Simulation summary

crystal & case & functional & Ta 5d contribution to the hole orbital after ionisation without geometry relaxation [%] & Ta 6s contribution to the hole orbital after ionisation without geometry relaxation [%] & r.m.s. radius of the orbital that loses an electron on vertical ionisation [Å] \\
\hline
gaseous TaOF2 & name: difluorooxotantalum & ωB97M-V//ωB97X-D3(BJ) & 58 & 37 & 1.5 \\